{"compound": "layered hexagonal (held flat) GaN with Mg on 16.7% of the cation sites and Ti on 16.7% of the cation sites", "system": "clamped to the wurtzite phase's (0001) plane at +2% biaxial strain, one quasi-random Ga32Mg8Ti8N48 cell", "method": "LDA", "remark": "not checked against measurements", "a-axis lattice constant [Å]": 3.267, "c-axis lattice parameter [Å]": 4.616}
{"compound": "In-Zn-O in the amorphous phase (In:Zn at. ratio 2:1)", "system": "metal atom (of those within 4 Å) whose 1s level changes most at interstitial H (charge +1)", "method": "LAK ΔSCF on r2SCAN geometries", "remark": "not checked against measurements; a learned potential made the glass; some sites include a lasting rearrangement of the glass", "1-sigma scatter of the In 3d core-electron binding energy shift (ΔCEBE) across 18 sites where the atom concerned is indium [eV]": 0.23}